r²SCAN gives BaPdGa3 [I4mm] a real dielectric function ε_1(633 nm) of -13 and an imaginary part of the dielectric function at 633 nm of 14. r²SCAN predicts that Mg8AgAl2 [Immm] has a real dielectric function ε_1(633 nm) of -28 and an imaginary part of the dielectric function at 633 nm of 29. r²SCAN predicts that BaCaPt2Ga4 [Amm2] has a real dielectric function ε_1(633 nm) of -6.1 and an imaginary part of the dielectric function at 633 nm of 16. r2SCAN+U+rVV10 gives K2NiBr6 [Fm-3m] a real dielectric function ε_1(633 nm) of 2.5 and an imaginary part of the dielectric function at 633 nm of 0.64.